compound, symmetry, system, method, remark, result, lab value
orthorhombic In2 Pd2 Rh1 Sn1 Y3(010) surface, "Amm2, No. 38", 19.7-Å-thick slab, HSE12s, -, calculated Eg 0.00 eV, -
rhombohedral Al1 C1 Cr2(11-20) surface, "R-3m, No. 166", 7.0-Å-thick slab, HSE12s, doubtful: it includes the strain energy of another functional's geometry, surface energy σ 1.40 J m-2, -
trigonal S8 Sn3 Zr1, "P3m1, No. 156", "point defect Nb(Sn) (site 1 of 3), 1/9 substitution", HSE06+D3(BJ), -, calculated HOMO-LUMO energy gap ΔEHL 0.000 eV, -
trigonal Ba1 Mn1 O6 Pt1, "P312, No. 149", -, CHGNet 0.3.0 (machine-learned potential), without LO-TO splitting, top zone-centre optical mode 536 cm-1, -
monoclinic Li4 O5 Se1(001) surface, "C2/c, No. 15", 7.8-Å-thick slab, TASK, -, ionization energy 5.57 eV, -
tetragonal Ni1 Rh3 Zn4, "P4/mmm, No. 123", "point defect Au(Ni), 1/4 substitution", r2SCAN+rVV10, -, substitution energy 0.01 eV, -
tetragonal Ag1 Al7 Ca2, "P4mm, No. 99", "point defect Mg(Ag), 1/4 substitution", PBEsol, doubtful, substitution energy 1.09 eV, -
tetragonal Au4 Pt1 Y5(110) surface, "P4/mmm, No. 123", 5.0-Å-thick slab, r2SCAN, -, surface energy σ 1.06 J m-2, -
monoclinic Ag1 Au2 Cu1 Ga4 O8, "C2/m, No. 12", -, PBE0+SOC, -, mixing enthalpy with respect to R-3m AgAu3Ga4O8 and R-3m Cu3AgGa4O8 0.332 meV per atom, -
Ir3InAl2, P4/mmm, "(110) surface, 4.2 Å film", PET-MAD-S 1.6 (machine-learned potential), -, surface energy σ 2.01 J m-2, -
rhombohedral H2 Hf1 Se1, "R-3m, No. 166", "nanosheet, 1-layer-thick film", rVV10, -, ΔEf -0.68 eV per atom, -
orthorhombic Ba2 Pd1 Te1, "Imma, No. 74", -, HSE06, -, V/N 39.9 Å³ per atom, -
tetragonal Cr1 Hf2 Si2, "P4/mbm, No. 127", "point defect Ti(Cr), 1/6 substitution", r2SCAN, -, substitution energy -0.97 eV, -
orthorhombic Mo3 Se8 V1, "Pmm2, No. 25", "point defect S(Se) (site 2 of 4), dopant: S, 12.5%", PBEsol+DMFT, -, highest long-lived on-site d-electron moment in the paramagnetic (PM) phase 0.338 μB; max. instantaneous d moment 1.829 μB, -
tetragonal Cr1 Mo2 N1 Pt1, "P4/mmm, No. 123", "neutral point defect Vac(Mo), cell size N_atoms = 30", r2SCAN, doubtful, average outward displacement of the defect's nearest neighbors -0.117 Å; max. displacement of host atoms 0.117 Å, -
trigonal As4 Cu2 Fe2 Sr3, "P-3m1, No. 164", "neutral point defect Vac(Sr) (next to 6 As, 3 Cu and 3 Fe), 33-atom supercell, referenced to the pure elements", r2SCAN+rVV10, doubtful: it includes the strain energy of another functional's geometry, formation energy E_f 3.61 eV, -
orthorhombic Ag2 Ga1 In1 Sr1(010) surface, "Imm2, No. 44", 6.7-Å-thick slab, r2SCAN, -, surface energy σ 0.82 J m-2, -
orthorhombic Cu1 Ge2 Mn2, "Pmma, No. 51", "neutral point defect C(i), cell size N_atoms = 30", HISS, -, mean density of states in a window of roughly ±0.4 eV centred on EF 0.260 states/eV per atom; electron spin polarization in an energy window around EF -2.68 %; total magnetic moment per cell 42.39 μB; largest local magnetic moment (spin contribution) 3.912 μB, -
C1 Ta1 Ti1 Zn1, -, "film, in (11-20) orientation,, ≈9-Å-thick layer with the outermost Ti substituted by Al, indices in the ordered crystal's lattice basis", HSE12s+SOC, -, vacuum work function 4.08 eV, -
monoclinic Ba1 S5 Sn1 Sr3, "Cm, No. 8", -, PBEsol, -, E_onset (α = 10 μm⁻¹) 1.605 eV; refractive index n (λ = 193 nm) 1.960; extinction coefficient at 193 nm 1.496, -
CdO, Fm-3m, "(001) surface, 21.2 Å film", SevenNet-0 (machine-learned potential), -, surface energy σ 0.51 J m-2, "CdO (Fm-3m): mean surface energy = 0.5 J/m² (rough surface enthalpy from heat of dissolution of powder, heat of solution calorimetry)"
orthorhombic Co1 Cr1 P1(010) surface, "Pnma, No. 62", 7.0-Å-thick slab, PBEsol, -, vacuum work function 4.78 eV, -
tetragonal As2 Sr4 Te1, "I4_1/amd, No. 141", -, r2SCAN, -, length of lattice vector a 9.381 Å; cell parameter along the c axis 13.25 Å, -
In1 Sb1 Se3, -, "point defect Pb(In) in a sheet, dopant: Pb, 25%", LDA, doubtful, vacuum work function 5.42 eV, -
monoclinic Cd1 Pb1 Se4 Sn2, "P2/m, No. 10", "neutral point defect Sn(Cd), cell size N_atoms = 32", WC, -, calculated HOMO-LUMO energy gap ΔEHL 0.000 eV, -
Ca2Rh2Sb, C2/c, "(100) surface, 14.4 Å film", PBEsol, -, calculated Eg 0.00 eV, -
GaAl3N2P2, Cm, "S substituting for N (next to 3 Al and 1 Ga), 1 in 8", r2SCAN, -, length of lattice vector a 13.14 Å; lattice parameter b 3.525 Å; cell parameter along the c axis 6.093 Å; ⟨d⟩ from the doped site to its 4 NNs 2.420 Å; change in cell volume per atom 4.202 %, -
monoclinic Se5 Te1 Zn6, "Cm, No. 8", "neutral point defect Vac(Se) (site 1 of 5), 36-atom supercell, referenced to the pure elements", PBEsol, -, formation energy E_f 3.43 eV, -
triclinic ordered In0.2Ga0.2Al0.6P, "P1, No. 1", -, PBEsol, -, calculated width of the largest electronic gap close to EF 1.259 eV; calculated HOMO-LUMO energy gap ΔEHL 1.259 eV, -
rhombohedral Bi1 La3 O1, "R-3m, No. 166", "point defect Ge(Bi), 1/7 substitution", HSE06, -, mean density of states in a window of roughly ±0.4 eV centred on EF 0.828 states/eV per atom, -
Pb8S4Se3Te, P-1, "neutral Pb vacancy (site 3 of 4), 32-atom cell", HSE06, -, calculated width of the largest electronic gap close to EF 1.098 eV; calculated HOMO-LUMO energy gap ΔEHL 0.000 eV, -
Mg2AgInSe4, Cm, -, r2SCAN, -, calculated Eg (direct) 0.603 eV, -